1. ScVO3 [Pnma], (001) surface, 7.5 Å film: DFT-r2SCAN ionization potential 4.17 eV
2. (1 0 0)-oriented BaAu surface [Pnma, No. 62], 16.5 Å thick film: DFT-HSE06 work function 2.05 eV
3. (112̄0)-oriented ordered BaS₀.₂₅Se₀.₇₅ surface [R3̄m, No. 166], 4.6 Å thick film: r2SCAN+D4 ionization potential 4.34 eV
4. Ti5VGa6 [Immm], (001) surface, 11.7 Å film: DFT-PBEsol work function 4.08 eV
5. LaNiSb₂ [P4/nmm, No. 129], neutral Sb interstitial, relative to the pure elements, supercell of 32 atoms: DFT-PBEsol formation energy 2.07 eV
6. Co4Pd2Ni [R3m], (11-20) surface, 3.9 Å film: DFT-PBEsol density of states within about 0.2 eV of the Fermi level 1.407 states/eV per atom, spin polarisation near the Fermi level -71.88 %, largest spin moment on one atom 2.061 μB
7. (1 0 0)-oriented NiAl₂ surface [I4/mmm, No. 139], 10.0 Å thick film: PET-MAD-S 1.6 (machine-learned potential) surface energy 1.71 J/m2
8. LaAu3In4 [P4/mmm], neutral In interstitial, 32-atom cell: optPBE-vdW density of states within about 0.4 eV of the Fermi level 0.379 states/eV per atom